First-principles data

Q: What does r2SCAN give for Nb4MnRu (Pmmn)?
A: The lattice parameter a is 3.153 angstrom, the lattice parameter b is 4.503 angstrom, the lattice constant c is 13.53 angstrom, the density is 9.122 g/cm³ and the average nearest-neighbor distance ⟨dNN⟩ is 2.684 angstrom.

Task: estimate the r2SCAN result for rhombohedral Ta8Co3NiAl12 (R-3m, no. 166) (at 2.5 GPa).
Answer: lattice parameter a 10.09 angstrom, lattice constant c 11.73 angstrom, density 9.669 g/cm³, average nearest-neighbor distance ⟨dNN⟩ 2.577 angstrom, min. Al–1NN distance 2.429 angstrom and longest Al bond length in the first coordination shell 2.912 angstrom

Task: estimate the r2SCAN+rVV10+SOC result for NbCu6Al5 (Cmmm).
Answer: near-Fermi-level density of states (DOS, window half-width ≈ 0.4 eV) 0.359 states/eV per atom

Task: estimate the rVV10 result for rhombohedral carbon dioxide (R-3c, no. 167) (at 1 GPa) (remark: doubtful).
Answer: direction-averaged hole mass mh (harmonic mean) 4.141 mₑ